Relaxed structures from a DFT study of interstitial N at the Frank partial of vacancy type in Si (Fd-3m)

They can include metastable forms and reference structures, such as a clean host or a free molecule. Learned potentials proposed many of the starting structures, and made any amorphous part.

The defect in the dipole's cell (NSi616, net moment 1 μB), relaxed in r2SCAN:
617
Lattice="21.269 -20.057 -2.2998 19.0102 20.057 1.6686 0 0 15.3992" pbc="T T T"
Si 34.021 -6.033 -0.554
Si 34.014 -3.633 -0.559
Si 29.572 -3.094 -0.56
Si 36.255 -2.783 -0.582
Si 36.238 -0.388 -0.588
Si 31.842 -7.029 -0.509
Si 22.998 -13.383 -0.354
Si 23.029 -11.031 -0.361
Si 29.715 -10.595 -0.436
Si 25.257 -10.158 -0.389
Si 25.29 -7.798 -0.393
Si 20.737 -7.298 -0.358
Si 27.479 -6.789 -0.426
Si 20.729 -4.992 -0.36
Si 27.509 -4.407 -0.419
Si 16.339 -4.169 -0.351
Si 22.929 -4.217 -0.368
Si 18.593 -1.136 -0.395
Si 18.433 -17.276 -0.32
Si 20.709 -16.523 -0.333
Si 20.741 -14.173 -0.332
Si 16.188 -13.311 -0.293
Si 16.202 -10.952 -0.289
Si 18.483 -10.337 -0.325
Si 18.498 -8.02 -0.337
Si 14.018 -6.88 -0.293
Si 14.034 -4.546 -0.333
Si 22.752 -1.938 -0.33
Si 24.86 -1.119 -0.269
Si 11.76 -9.712 -0.192
Si 11.729 -7.325 -0.162
Si 24.783 1.15 -0.215
Si 7.36 -6.053 -0.082
Si 27.042 1.453 -0.146
Si 7.393 -3.635 -0.038
Si 9.662 -2.885 -0.045
Si 0.57 0.392 0.044
Si 2.818 -0.382 0.057
Si 7.316 0.439 0.137
Si 9.551 -0.348 0.244
Si 30.51 0.478 1.056
Si 13.182 -1.365 1.267
Si 32.773 -0.412 1.326
Si 39.691 -0.38 1.324
Si 37.438 0.396 1.313
Si 30.607 2.976 1.334
Si 30.691 -6.281 1.419
Si 30.672 -3.827 1.42
Si 32.861 -2.851 1.373
Si 15.461 -1.138 1.42
Si 32.883 3.686 1.377
Si 32.925 6.095 1.416
Si 26.371 -13.257 1.543
Si 26.397 -10.881 1.531
Si 28.577 -9.879 1.493
Si 28.606 -7.49 1.492
Si 24.127 -7.136 1.54
Si 24.131 -4.807 1.549
Si 26.327 -3.855 1.532
Si 19.599 -1.923 1.541
Si 15.437 1.127 1.517
Si 28.554 7.353 1.487
Si 28.524 9.741 1.519
Si 21.861 -17.287 1.588
Si 24.12 -16.489 1.577
Si 17.318 -14.122 1.623
Si 24.142 -14.127 1.567
Si 19.596 -13.422 1.597
Si 19.624 -11.083 1.595
Si 21.879 -10.315 1.568
Si 15.109 -10.094 1.643
Si 21.899 -7.982 1.563
Si 15.105 -7.75 1.627
Si 17.394 -7.243 1.591
Si 17.414 -4.945 1.575
Si 19.632 -4.229 1.565
Si 12.966 -3.652 1.591
Si 26.116 -1.556 1.633
Si 21.739 -1.152 1.586
Si 21.659 1.149 1.623
Si 17.545 1.949 1.581
Si 23.94 4.195 1.619
Si 26.242 4.594 1.593
Si 19.561 5.004 1.647
Si 26.26 6.921 1.582
Si 21.789 8.038 1.637
Si 21.803 10.357 1.644
Si 24.083 10.98 1.608
Si 24.096 13.341 1.626
Si 12.835 -10.644 1.717
Si 23.788 1.927 1.682
Si 17.361 4.227 1.666
Si 12.777 4.42 1.736
Si 19.551 7.311 1.664
Si 14.994 7.806 1.713
Si 15.024 10.167 1.725
Si 17.252 11.042 1.69
Si 17.279 13.395 1.698
Si 19.535 14.185 1.67
Si 19.562 16.536 1.685
Si 21.836 17.29 1.671
Si 8.415 -6.996 1.826
Si 10.659 -6.367 1.789
Si 10.663 -3.949 1.837
Si 27.64 0.273 1.8
Si 12.805 6.798 1.758
Si 10.558 10.614 1.793
Si 3.977 -3.553 1.918
Si 6.247 -2.802 1.904
Si 10.695 3.146 1.935
Si 6.232 3.661 1.941
Si 6.242 6.055 1.916
Si 8.42 7.057 1.884
Si 6.197 -0.389 2.036
Si 3.959 0.407 1.991
Si 3.996 2.8 1.953
N 29.309 -0.131 2.164
Si 10.568 0.68 2.224
Si 12.609 -0.118 3.136
Si 36.291 -0.391 3.221
Si 34.043 0.409 3.202
Si 31.854 -7.047 3.323
Si 34.032 -6.045 3.286
Si 34.038 -3.648 3.276
Si 36.272 -2.786 3.256
Si 34.019 2.828 3.29
Si 36.294 3.57 3.278
Si 29.627 3.958 3.342
Si 29.714 -10.596 3.412
Si 27.464 -6.832 3.432
Si 29.541 -3.228 3.439
Si 16.455 -1.901 3.366
Si 14.227 1.584 3.438
Si 29.626 6.385 3.392
Si 31.867 7.024 3.359
Si 18.438 -17.276 3.528
Si 20.712 -16.525 3.516
Si 20.741 -14.175 3.518
Si 22.997 -13.388 3.496
Si 23.025 -11.038 3.489
Si 18.482 -10.341 3.525
Si 25.252 -10.172 3.462
Si 18.496 -8.023 3.513
Si 25.277 -7.818 3.462
Si 20.734 -7.301 3.491
Si 20.725 -4.995 3.487
Si 14.035 -4.545 3.518
Si 27.476 -4.472 3.456
Si 16.34 -4.169 3.5
Si 22.925 -4.223 3.477
Si 22.755 -1.943 3.505
Si 18.598 -1.137 3.461
Si 24.862 -1.125 3.535
Si 18.546 1.163 3.512
Si 27.309 3.708 3.513
Si 25.179 7.774 3.523
Si 25.174 10.118 3.524
Si 27.448 10.672 3.46
Si 16.191 -13.319 3.558
Si 16.201 -10.957 3.561
Si 14.018 -6.879 3.557
Si 24.758 1.141 3.612
Si 20.688 1.935 3.562
Si 13.976 3.868 3.635
Si 20.654 4.241 3.566
Si 16.165 4.82 3.603
Si 22.871 4.961 3.553
Si 16.161 7.147 3.628
Si 22.891 7.259 3.557
Si 18.388 7.995 3.596
Si 18.404 10.327 3.607
Si 20.658 11.098 3.576
Si 20.683 13.437 3.588
Si 16.131 14.139 3.627
Si 22.96 14.141 3.56
Si 16.147 16.503 3.629
Si 18.407 17.3 3.612
Si 11.761 -9.712 3.659
Si 11.729 -7.324 3.689
Si 27.004 1.435 3.707
Si 11.667 7.494 3.696
Si 11.702 9.885 3.701
Si 13.88 10.889 3.656
Si 13.903 13.267 3.656
Si 7.359 -6.052 3.767
Si 7.392 -3.635 3.811
Si 9.661 -2.885 3.804
Si 29.481 -0.817 3.758
Si 9.562 6.324 3.807
Si 2.817 -0.381 3.902
Si 0.568 0.393 3.884
Si 7.367 2.876 3.869
Si 9.549 3.893 3.853
Si 7.313 0.44 3.985
Si 9.548 -0.348 4.092
Si 13.18 -1.366 5.118
Si 32.93 -2.885 5.221
Si 33.094 -0.45 5.18
Si 39.698 -0.378 5.17
Si 30.919 0.355 5.197
Si 37.449 0.396 5.157
Si 32.903 3.662 5.239
Si 28.58 -9.889 5.349
Si 28.616 -7.504 5.348
Si 30.741 -6.367 5.283
Si 30.766 -3.963 5.286
Si 15.458 -1.137 5.27
Si 30.645 2.906 5.253
Si 32.928 6.081 5.269
Si 28.559 7.354 5.334
Si 21.863 -17.287 5.439
Si 24.121 -16.49 5.428
Si 24.143 -14.127 5.418
Si 19.6 -13.422 5.449
Si 26.371 -13.259 5.394
Si 19.623 -11.084 5.446
Si 26.398 -10.884 5.383
Si 21.876 -10.32 5.419
Si 21.89 -7.99 5.414
Si 17.398 -7.24 5.441
Si 24.115 -7.151 5.392
Si 17.418 -4.943 5.425
Si 24.104 -4.828 5.402
Si 19.637 -4.227 5.416
Si 26.285 -3.888 5.382
Si 12.965 -3.653 5.441
Si 19.618 -1.921 5.391
Si 21.764 -1.152 5.434
Si 15.434 1.128 5.368
Si 17.542 1.949 5.434
Si 26.271 6.904 5.441
Si 28.525 9.742 5.367
Si 17.325 -14.121 5.476
Si 15.112 -10.091 5.493
Si 15.108 -7.747 5.477
Si 26.052 -1.6 5.466
Si 27.827 -0.055 5.452
Si 21.709 1.148 5.492
Si 17.361 4.228 5.516
Si 23.958 4.182 5.469
Si 26.261 4.57 5.455
Si 19.561 5.005 5.497
Si 19.55 7.312 5.514
Si 21.789 8.038 5.487
Si 21.802 10.357 5.494
Si 17.25 11.043 5.538
Si 24.083 10.98 5.458
Si 24.095 13.342 5.475
Si 17.278 13.396 5.545
Si 19.534 14.187 5.519
Si 19.561 16.537 5.531
Si 21.835 17.292 5.518
Si 12.839 -10.642 5.566
Si 10.658 -6.367 5.638
Si 23.855 1.909 5.558
Si 12.775 4.422 5.585
Si 12.802 6.8 5.606
Si 14.992 7.808 5.562
Si 15.022 10.168 5.572
Si 10.563 10.603 5.631
Si 8.414 -6.996 5.675
Si 10.661 -3.948 5.687
Si 8.42 7.056 5.733
Si 3.976 -3.551 5.766
Si 6.246 -2.801 5.753
Si 3.957 0.407 5.838
Si 3.995 2.801 5.802
Si 10.693 3.146 5.784
Si 6.231 3.661 5.79
Si 6.242 6.055 5.765
Si 6.195 -0.388 5.884
Si 10.564 0.68 6.074
Si 29.78 -0.697 6.982
Si 12.606 -0.118 6.985
Si 34.047 -6.059 7.146
Si 34.065 -3.665 7.139
Si 36.296 -2.791 7.115
Si 36.378 -0.398 7.109
Si 34.169 0.406 7.1
Si 36.313 3.573 7.132
Si 31.878 -7.084 7.197
Si 29.609 -3.172 7.172
Si 16.457 -1.9 7.213
Si 34.049 2.822 7.15
Si 29.642 3.986 7.192
Si 29.633 6.403 7.238
Si 31.876 7.028 7.207
Si 23.001 -13.384 7.347
Si 23.029 -11.032 7.34
Si 29.717 -10.604 7.268
Si 25.258 -10.162 7.312
Si 25.288 -7.804 7.31
Si 20.735 -7.298 7.342
Si 27.479 -6.799 7.277
Si 20.725 -4.991 7.341
Si 27.506 -4.421 7.285
Si 16.341 -4.168 7.349
Si 22.925 -4.218 7.332
Si 18.601 -1.137 7.305
Si 14.223 1.585 7.287
Si 27.347 3.625 7.348
Si 27.447 10.673 7.308
Si 18.45 -17.274 7.384
Si 20.72 -16.521 7.369
Si 20.746 -14.171 7.37
Si 16.19 -13.319 7.408
Si 16.201 -10.957 7.411
Si 18.482 -10.34 7.375
Si 18.497 -8.021 7.364
Si 14.019 -6.879 7.406
Si 14.035 -4.545 7.367
Si 22.773 -1.935 7.363
Si 24.891 -1.13 7.409
Si 24.959 1.132 7.44
Si 18.551 1.163 7.359
Si 20.695 1.933 7.407
Si 20.659 4.24 7.414
Si 22.878 4.956 7.396
Si 22.893 7.256 7.404
Si 25.181 7.771 7.37
Si 18.386 7.996 7.445
Si 25.175 10.117 7.373
Si 20.656 11.099 7.425
Si 20.682 13.438 7.437
Si 22.958 14.143 7.408
Si 11.761 -9.711 7.507
Si 11.73 -7.324 7.538
Si 27.282 1.284 7.486
Si 13.975 3.869 7.484
Si 16.164 4.822 7.452
Si 16.159 7.149 7.477
Si 11.666 7.494 7.545
Si 11.702 9.884 7.55
Si 18.403 10.329 7.456
Si 13.881 10.887 7.505
Si 13.907 13.264 7.505
Si 16.134 14.138 7.475
Si 16.155 16.502 7.477
Si 18.412 17.301 7.461
Si 7.357 -6.05 7.615
Si 7.39 -3.633 7.66
Si 9.66 -2.884 7.654
Si 0.572 0.393 7.736
Si 7.366 2.875 7.719
Si 9.548 3.893 7.703
Si 9.56 6.324 7.657
Si 2.818 -0.381 7.752
Si 7.308 0.439 7.836
Si 9.544 -0.347 7.943
Si 30.79 0.36 8.881
Si 13.182 -1.367 8.966
Si 33.015 -0.432 8.973
Si 39.729 -0.38 9.038
Si 37.496 0.398 9.036
Si 30.726 -6.334 9.111
Si 30.748 -3.906 9.092
Si 32.924 -2.87 9.054
Si 15.46 -1.136 9.117
Si 30.634 2.911 9.081
Si 32.9 3.659 9.084
Si 32.927 6.079 9.117
Si 26.372 -13.257 9.245
Si 26.398 -10.881 9.232
Si 28.578 -9.882 9.196
Si 28.614 -7.493 9.192
Si 24.123 -7.139 9.24
Si 24.121 -4.813 9.247
Si 26.311 -3.867 9.228
Si 19.615 -1.92 9.238
Si 15.431 1.129 9.214
Si 28.559 7.36 9.179
Si 28.523 9.746 9.215
Si 21.864 -17.287 9.294
Si 24.122 -16.49 9.281
Si 17.323 -14.121 9.326
Si 24.143 -14.127 9.27
Si 19.6 -13.421 9.298
Si 19.625 -11.082 9.296
Si 21.879 -10.315 9.268
Si 15.111 -10.091 9.342
Si 21.897 -7.983 9.263
Si 15.107 -7.747 9.326
Si 17.397 -7.24 9.291
Si 17.417 -4.942 9.275
Si 19.635 -4.226 9.267
Si 12.966 -3.653 9.29
Si 21.76 -1.154 9.281
Si 21.758 1.147 9.31
Si 17.539 1.95 9.276
Si 23.964 4.173 9.309
Si 26.27 4.54 9.276
Si 19.561 5.006 9.342
Si 26.277 6.884 9.273
Si 21.788 8.038 9.332
Si 21.801 10.358 9.341
Si 24.081 10.983 9.304
Si 24.093 13.345 9.323
Si 12.838 -10.64 9.415
Si 26.081 -1.576 9.351
Si 23.923 1.896 9.358
Si 17.361 4.229 9.363
Si 12.774 4.423 9.435
Si 19.549 7.313 9.362
Si 14.992 7.809 9.412
Si 15.023 10.168 9.423
Si 17.251 11.044 9.388
Si 17.28 13.396 9.395
Si 19.535 14.187 9.369
Si 19.563 16.538 9.382
Si 21.836 17.293 9.369
Si 8.413 -6.992 9.523
Si 10.658 -6.366 9.487
Si 10.662 -3.947 9.536
Si 12.802 6.801 9.457
Si 10.574 10.578 9.496
Si 3.974 -3.55 9.619
Si 6.245 -2.802 9.604
Si 27.724 0.115 9.581
Si 10.693 3.146 9.634
Si 6.23 3.658 9.642
Si 6.241 6.052 9.617
Si 8.421 7.051 9.587
Si 6.191 -0.388 9.738
Si 3.951 0.406 9.695
Si 3.994 2.799 9.654
Si 10.564 0.68 9.922
Si 29.696 -0.676 10.679
Si 12.606 -0.118 10.832
Si 36.338 -0.394 10.94
Si 34.112 0.409 10.915
Si 31.863 -7.054 11.035
Si 34.039 -6.047 10.991
Si 34.051 -3.651 10.981
Si 29.589 -3.143 10.991
Si 36.285 -2.788 10.961
Si 34.039 2.825 10.997
Si 36.307 3.572 10.981
Si 29.626 3.992 11.026
Si 29.716 -10.596 11.115
Si 27.479 -6.796 11.126
Si 27.507 -4.418 11.135
Si 16.459 -1.899 11.061
Si 14.221 1.586 11.134
Si 29.627 6.408 11.081
Si 31.872 7.029 11.054
Si 18.436 -17.276 11.235
Si 20.711 -16.524 11.22
Si 20.742 -14.174 11.22
Si 22.998 -13.384 11.197
Si 23.029 -11.032 11.189
Si 18.482 -10.339 11.224
Si 25.257 -10.16 11.161
Si 18.497 -8.021 11.213
Si 25.289 -7.8 11.158
Si 20.736 -7.297 11.191
Si 20.728 -4.991 11.189
Si 14.036 -4.543 11.217
Si 16.342 -4.167 11.199
Si 22.928 -4.216 11.179
Si 22.755 -1.936 11.215
Si 18.603 -1.136 11.154
Si 18.565 1.164 11.189
Si 20.714 1.933 11.224
Si 27.322 3.681 11.218
Si 22.877 4.953 11.236
Si 22.893 7.254 11.245
Si 25.18 7.77 11.201
Si 25.174 10.116 11.213
Si 27.445 10.679 11.154
Si 16.187 -13.318 11.256
Si 16.2 -10.956 11.26
Si 14.019 -6.877 11.256
Si 24.863 -1.115 11.266
Si 24.849 1.151 11.34
Si 13.975 3.871 11.334
Si 20.658 4.239 11.256
Si 16.164 4.823 11.301
Si 16.159 7.15 11.328
Si 18.386 7.997 11.294
Si 18.402 10.33 11.307
Si 20.656 11.1 11.274
Si 20.68 13.439 11.288
Si 16.141 14.134 11.331
Si 22.957 14.143 11.259
Si 16.165 16.497 11.336
Si 18.42 17.299 11.317
Si 11.761 -9.708 11.356
Si 11.73 -7.322 11.387
Si 27.127 1.383 11.449
Si 11.67 7.486 11.403
Si 11.71 9.872 11.412
Si 13.886 10.882 11.361
Si 13.915 13.258 11.365
Si 7.359 -6.052 11.467
Si 7.391 -3.634 11.511
Si 9.661 -2.884 11.504
Si 9.562 6.32 11.51
Si 2.818 -0.382 11.617
Si 0.57 0.393 11.609
Si 7.367 2.874 11.57
Si 9.549 3.891 11.555
Si 7.312 0.439 11.686
Si 9.548 -0.347 11.793
Si 30.728 0.393 12.607
Si 13.181 -1.366 12.814
Si 32.951 -0.415 12.792
Si 30.725 -3.874 12.932
Si 32.903 -2.855 12.897
Si 39.681 -0.379 12.896
Si 37.422 0.395 12.897
Si 30.616 2.931 12.91
Si 32.887 3.666 12.928
Si 28.578 -9.878 13.045
Si 28.614 -7.487 13.041
Si 30.716 -6.309 12.956
Si 15.459 -1.137 12.964
Si 32.922 6.084 12.965
Si 28.551 7.374 13.021
Si 21.862 -17.287 13.141
Si 24.12 -16.489 13.129
Si 24.143 -14.126 13.118
Si 19.594 -13.423 13.148
Si 26.371 -13.255 13.094
Si 19.623 -11.084 13.145
Si 26.398 -10.879 13.081
Si 21.877 -10.316 13.118
Si 21.896 -7.983 13.112
Si 17.397 -7.239 13.14
Si 24.123 -7.137 13.088
Si 17.419 -4.942 13.125
Si 24.121 -4.809 13.097
Si 19.637 -4.226 13.116
Si 26.308 -3.855 13.075
Si 12.965 -3.653 13.14
Si 19.611 -1.92 13.091
Si 21.754 -1.15 13.138
Si 15.439 1.128 13.054
Si 17.548 1.949 13.111
Si 26.242 4.593 13.129
Si 26.262 6.922 13.124
Si 28.521 9.755 13.061
Si 17.315 -14.123 13.175
Si 15.111 -10.089 13.192
Si 15.108 -7.746 13.176
Si 26.056 -1.566 13.202
Si 21.688 1.151 13.171
Si 23.826 1.919 13.236
Si 17.362 4.227 13.21
Si 23.943 4.191 13.166
Si 19.562 5.004 13.189
Si 19.551 7.311 13.209
Si 21.79 8.036 13.177
Si 21.802 10.356 13.188
Si 17.252 11.043 13.243
Si 24.083 10.979 13.15
Si 24.095 13.341 13.171
Si 19.536 14.186 13.223
Si 19.562 16.537 13.24
Si 21.835 17.291 13.224
Si 12.838 -10.637 13.264
Si 10.658 -6.367 13.338
Si 12.777 4.42 13.289
Si 12.804 6.798 13.314
Si 14.994 7.807 13.266
Si 15.024 10.168 13.28
Si 10.567 10.598 13.34
Si 17.28 13.395 13.253
Si 8.414 -6.996 13.375
Si 10.662 -3.948 13.386
Si 27.662 0.153 13.443
Si 8.421 7.056 13.435
Si 3.978 -3.554 13.469
Si 6.248 -2.802 13.455
Si 3.963 0.407 13.546
Si 3.997 2.8 13.505
Si 10.695 3.145 13.485
Si 6.232 3.661 13.492
Si 6.243 6.055 13.467
Si 6.199 -0.39 13.588
Si 10.569 0.679 13.774
Si 29.673 -0.614 14.44
Si 12.614 -0.116 14.683
Si 33.964 0.408 14.804
Si 34.013 2.829 14.848
Si 36.291 3.568 14.83
Si 16.451 -1.901 14.911
Si 29.611 4.026 14.858
Si 29.618 6.427 14.921
Si 31.868 7.034 14.903
Si 18.531 1.164 15.046
Si 14.236 1.583 14.982
Si 27.447 10.673 15.01
Si 20.669 1.937 15.087
Si 27.304 3.734 15.053
Si 20.65 4.243 15.111
Si 22.866 4.966 15.094
Si 22.887 7.264 15.1
Si 25.174 7.782 15.062
Si 18.39 7.993 15.145
Si 25.172 10.123 15.068
Si 20.66 11.095 15.124
Si 20.684 13.435 15.138
Si 22.961 14.139 15.109
Si 13.98 3.866 15.184
Si 16.168 4.818 15.151
Si 16.164 7.145 15.178
Si 18.406 10.326 15.158
Si 13.879 10.892 15.212
Si 13.901 13.27 15.217
Si 16.13 14.14 15.183
Si 16.145 16.505 15.191
Si 18.405 17.301 15.17
Si 11.666 7.498 15.251
Si 11.7 9.89 15.261
Si 7.368 2.875 15.419
Si 9.55 3.893 15.404
Si 9.562 6.324 15.358
